We ran BEEF-vdW on the (10-10) surface of Mg6PtGa2 (space group P-62m) (6.7-Å-thick slab) (remark: doubtful) and found that its DOS near EF (about ±0.2 eV) is 0.551 states/eV per atom.
When the (100) surface of NaO3 (space group Imm2) (9.3 Å film) is calculated with HSE06 (remark: doubtful: the cells may differ in a second way, such as a distortion that only some of them made, so their differences needn't come from the stated change), the work function Φ is 5.63 eV.
We ran MACE-MPA-0+D3(BJ) (machine-learned potential) on V substituting for Zn in stannite Cu2ZnSiTe4 (space group I-42m) (1 in 5) and found that its substitution energy is 1.35 eV.
We ran SevenNet-0+D3(BJ) (machine-learned potential) on neutral Cu on the S site (5-fold site) in KThCuS3 (space group Cmcm) (pure-element reservoirs, 36-atom supercell) and found that its energy of formation is 4.20 eV.
We ran PBEsol on Ta6WCo5 (space group Immm) (remark: not the ground state) and found that its net magnetic moment μ is 0.62 μ_B/atom.
When N-site P in Ca2PtAuN (space group P4/mmm) (sublattice concentration 1/8) is calculated with HSE03, the DOS near EF (about ±0.4 eV) is 0.389 states/eV per atom.
When Nb substituting for Cu in Cu3N (space group Pm-3m) (1 in 24) is calculated with r2SCAN, the unit cell dimension a is 3.781 angstrom, the average distance from the dopant site to its 2 nearest neighbors is 2.035 angstrom and the relative variation of the volume per atom is -0.712 %.
When a neutral Ca vacancy in Ca2Pt4Zn3Sn (space group P-4m2) (30-atom cell) is calculated with PBEsol, the DOS near EF (about ±0.4 eV) is 0.359 states/eV per atom.
When the (10-11) surface of GdGa2 (space group P6/mmm) (10.8-Å-thick slab) is calculated with HSE06, the DOS near EF (about ±0.2 eV) is 0.362 states/eV per atom, the spin polarization near the Fermi level is -6.38 % and the largest on-site spin moment is 7.160 μ_B.
We ran HSE06 on a neutral Mg-on-Na antisite in NaMgSO4F (space group C2/c) (32-atom cell) and found that its calculated largest spacing between adjacent energy levels near the Fermi level is 6.957 eV and its calculated E_gap (HOMO-LUMO) is 0.000 eV.
When the (100) surface of MgLa2SiO6 (space group I4/m) (10.7 Å film) is calculated with HSE06, the electron affinity is 1.88 eV.
We ran SOGGA on Pt substituting for Fe (site 1 of 2) in Fe3O4 (space group Amm2) (1 in 18) and found that its DOS near EF (about ±0.4 eV) is 0.573 states/eV per atom, its spin polarization near the Fermi level is 0.30 %, its total magnetic moment per cell is 4.058 μ_B and its largest on-site spin moment is 3.698 μ_B.
When the (11-20) surface of TaNb3C2N2 (space group P-6m2) (7.5 Å film) is calculated with PET-OMat-S (machine-learned potential), the surface energy per unit area is 2.66 J m⁻².
When the (001) surface of SrMg2Ag (space group Cmcm) (16.9-Å-thick slab) is calculated with mTASK, the work function Φ is 2.94 eV.
We ran r2SCAN on the (100) surface of ZrPd5Ag2 (space group I4/mmm) (6.0-Å-thick slab) and found that its work function Φ is 4.53 eV.
When Mn-site Cu (15-fold site) in Mn5Si3 (space group P6_3/mcm) (sublattice concentration 1/20) is calculated with r2SCAN (remark: doubtful: it includes the strain energy of another functional's geometry), the substitution energy is -5.30 eV.
When Ta2NbN3 (space group P-6) is calculated with PBEsol, the DOS near EF (about ±0.4 eV) is 0.127 states/eV per atom.
We ran PBEsol on the (010) surface of In2SnMoO8 (space group Cmmm) (10.4-Å-thick slab) and found that its ionization energy is 6.98 eV.
When TaNbO5 (space group Cm) is calculated with PBEsol, the Hill-averaged shear modulus GH is 23.63 GPa, the modulus of elasticity (Hill average) is 63.13 GPa, the mixing enthalpy with respect to C2/m Ta2O5 and C2/m Nb2O5 is 1.679 meV per atom, the polycrystalline Poisson's ratio ν (Hill average) is 0.336, the speed of sound (longitudinal, polycrystalline) is 4.492 km/s and the transverse wave speed cT in a polycrystalline solid is 2.233 km/s.
When S-site P in RbSO4F (space group P-1) (25% P doping) is calculated with DD-r2SCANH (remark: doubtful), the calculated largest spacing between adjacent energy levels near the Fermi level is 5.244 eV.
When the (110) surface of CoCu8 (space group I4/mmm) (10.6 Å film) is calculated with HSE06 (remark: doubtful: it includes the strain energy of another functional's geometry), the surface energy per unit area is 1.42 J m⁻².
When Sc6O (space group P-31m) is calculated with PBEsol, the DOS near EF (about ±0.4 eV) is 1.385 states/eV per atom.
We ran HSE06 on Al-site Sn (next to 1 C and 3 N) in Al6C3N2 (space group R-3m) (sublattice concentration 1/24) (remark: doubtful) and found that its total magnetic moment per cell is 0.500 μ_B and its largest on-site spin moment is 0.016 μ_B.
We ran r2SCAN on the (110) surface of Y3Ag2In (space group P4/mmm) (5.1 Å film) and found that its DOS near EF (about ±0.2 eV) is 1.323 states/eV per atom.